First-principles data

KRb₃Cs₂I₆ in C2/m, no. 12; r2SCAN+rVV10; volume: 50.4 A^3/atom
MoInSr₂O₆ in P2₁/c, no. 14; r2SCAN+U; volume: 13.3 A^3/atom